First-principles data

- gas-phase dissociation ZnEt(tBu)⁻ → ZnEt + tBu⁻: ωB97M-V//ωB97X-D3(BJ) (remark: not checked against measurements; the ion is at best metastable) dissociation energy at 0 K 2.27 eV
- pristine Mo(110) surface, reaction SiCl4 → SiCl3* + Cl* (dissociative adsorption), cell cross-section 1.12 nm² parallel to the surface: RPBE//r2SCAN+rVV10 (remark: not checked against measurements; other bonds change too) reaction energy (from the separated reactants to the product) -3.92 eV
- amorphous Si3N4 with 4.3×10¹⁴ cm⁻² NH2 and 4.3×10¹⁴ cm⁻² NH, full inhibitor layer of 2,2,6,6-tetramethyl-3,5-heptanedione (enol) (bound by Hthd + NH2* → C11H19O2* + NH3), 1.16 nm² supercell, coverage of 1.7 molecules/nm²: ωB97M-V//r2SCAN+rVV10 (remark: r2SCAN+rVV10 missed its lab check on layers' densities and losses; one patch of a glass that a learned potential made; the slab has a lower form; this layer may not form) mean reaction energy per molecule -0.73 eV, reaction energy of putting back the most weakly held molecule -0.97 eV
- dissociative step AlF → Al + F with all species adsorbed on Al/Co-terminated CoAl(110): harmonic transition-state theory on r2SCAN+rVV10//rev-vdW-DF2 (remark: the same calculation in rev-vdW-DF2 missed its lab check on barriers; the slab's lower magnetic state isn't used) log10 of the forward rate constant in s⁻¹ (200 °C) -3.9, log10 of the forward rate constant in s⁻¹ (300 °C) -1.1, log10 of the forward rate constant in s⁻¹ (400 °C) 0.9, log10 of the backward rate constant in s⁻¹ (300 °C, per site at unit coverages) 11.3, log10 of the reaction probability per collision from the gas (300 °C) 0.0